First-principles data

A (110) surface slab of NiCuAl (about 12 Å thick, with In for the outermost Al) was studied in r2SCAN meta-GGA, where its work function equals 4.37 eV. The (001) facet of WMo2 [I4/mmm, No. 139] (18.8 Å film) was studied in DFT (PBEsol), where its work function equals 3.99 eV. In experiments on Hf (hcp, P63/mmc), the work function is 3.6 eV (polycrystal). The (110) surface of Hf [Fm-3m] (9.4 Å film) was studied in rSCAN, where its work function equals 3.37 eV. Within DFT (PBEsol), the (110) facet of Li2PdIn [F-43m, No. 216] (6.7 Å film) is found to have a work function of 3.80 eV. Within DFT-LDA, the (100) facet of niobium diarsenide (NbAs2) [C2/m, No. 12] (8.2 Å film) is found to have a work function of 4.89 eV. A (110) film of TiN (about 9 Å thick, with Ta for the outermost Ti) was studied in DFT (PBE), where its work function equals 4.16 eV. The (11-20) facet of ZrWC2 [P-6m2, No. 187] (7.6 Å film) was studied in r2SCAN meta-GGA, where its work function equals 3.45 eV. The (010) facet of ordered Hf0.5Ti0.5Si2 [Amm2, No. 38] (7.2 Å film) was studied in DFT (PBE), where its work function equals 4.52 eV. Within DFT (PBE), a (111) surface slab of rhodium (Rh) (about 9 Å thick) is found to have a work function of 5.14 eV. The (110) facet of SrCu2Sb2 [P4/nmm, No. 129] (4.5 Å film) was studied in WC, where its work function equals 3.76 eV. Within optB86b-vdW, a sheet of SnWS2Se2 is found to have a work function of 5.85 eV. The (001) facet of TiCoSi [Pnma, No. 62] (10.4 Å film) was studied in DFT (PBE), where its work function equals 3.74 eV. A (010) surface slab of ordered Ta0.25Nb0.75Ru (about 12 Å thick (on the ordered crystal's own axes)) was studied in WC, where its work function equals 4.46 eV. Within DFT-LDA, the (001) facet of Co4Cu [Immm, No. 71] (12.2 Å film) is found to have a work function of 4.88 eV. Within optB88-vdW, an ultrathin sheet of WVS4 [C2/m, No. 12] (4 layers) is found to have a work function of 6.13 eV. A (11-20) surface slab of dicalcium nitride (Ca2N) (about 9 Å thick) was studied in DFT (PBEsol), where its work function equals 2.36 eV. Within DFT-LDA, the (110) facet of half-Heusler NiMnSb [F-43m, No. 216] (4.1 Å film) is found to have a work function of 4.40 eV. Within DFT (PBE), the (100) facet of HfZrCu [I4mm, No. 107] (9.5 Å film) is found to have a work function of 3.59 eV. A (100) film of CaCO (about 9 Å thick, with B for the outermost C) was studied in DFT (PBEsol), where its work function equals 2.69 eV. The (100) surface of NdRh2Si2 [I4/mmm] (4.1 Å film) was studied in DFT (PBEsol), where its work function equals 4.19 eV. Within vdW-DF, the (0001) facet of CoNi2 [P-3m1, No. 164] (18.0 Å film) is found to have a work function of 4.59 eV. The (110) facet of Nb2Mo3 [I4/mmm, No. 139] (6.7 Å film) was studied in DFT (PBEsol), where its work function equals 4.66 eV. Within DFT-LDA, the (001) facet of Cd3SSe2 [Immm, No. 71] (5.9 Å film) (remark: doubtful) is found to have a work function of 5.31 eV. A (10-10) surface slab of MgIn5 (about 10 Å thick ({11-20} on the underlying hexagonal axes), with Al for the outermost In) was studied in DFT (PBE), where its work function equals 4.06 eV.